Simulation summary

| formula | space group | case | theory | remark | result | measured |
|---|---|---|---|---|---|---|
| hexagonal CaFCl | P63/mmc | - | GLLB-SC | - | calculated band gap 9.91 eV | - |
| Ge3Si3P4As2 | - | sheet | DFT (PBE) | - | valence band maximum below the vacuum level 5.39 eV | - |
| Co2NCl | P3m1 | - | PET-OMat-S (machine-learned potential) | - | bulk elastic modulus 85 GPa | - |
| orthorhombic Co3FeB2 | Fmm2 | - | DFT (PBE) | - | cell volume per atom 8.8 Å3/atom | - |
| hexagonal VNbTiN3 | P-6m2 | P-6m2 ordering, 14% unlike pairs | DFT (PBEsol) | doubtful: it includes the strain energy of another functional's geometry | relative energy E_rel (reference: P3m1 ordering) 1.518 meV atom⁻¹ | - |
| cubic Tl2TeCl6 | Fm-3m | uniaxial [001] strain of +2% | DFT-LDA | - | lowest q = 0 optical phonon frequency ν_opt (minus sign if imaginary) -51.46 cm-1 | - |
| cubic GeCo | Pm-3m | antiferromagnetic order between adjacent (111) planes | DFT (PBE) | doubtful | electronic DOS in a window of about ±0.4 eV centered on the Fermi energy 1.048 states/eV per atom | - |
| orthorhombic VMgNaO4 | Cmcm | - | PET-OMat-S (machine-learned potential) | - | G_VRH 41.54 GPa; VRH Young's modulus 106.7 GPa; Voigt-Reuss-Hill Poisson ratio ν_VRH 0.284; vL (polycrystal) 6.671 km/s; transverse wave speed cT in a polycrystalline solid 3.664 km/s; Debye characteristic temperature from elastic data 524.8 K | - |
| orthorhombic PtSi | Pnma | uniaxial [100] strain of +3% | DFT (PBE) | - | a-axis length 5.830 Å; length of lattice vector b 3.578 Å; lattice constant c 5.963 Å; density 11.92 g/cm^3; ⟨dNN⟩ 2.447 Å; shortest Si–neighbor distance in the first coordination shell 2.447 Å | PtSi (oP8, Pnma): a = 5.93 Å (on the paper's own axes); unstrained PtSi (MnP type, Pnma): density = 12.394 g/cm³ (X-ray density) |
| CeAlGe | I41md | +3% uniaxial strain along [100] | SevenNet-l3i5 (machine-learned potential) | - | cell volume per atom 22.6 Å3/atom | - |
| orthorhombic CeY3O4 | Amm2 | under 15 GPa pressure | hybrid DFT (HSE06) | - | net spin moment 0.12 μ_B/atom | - |
| GeSSe | - | sheet | LAK | - | valence band maximum below the vacuum level 5.88 eV | - |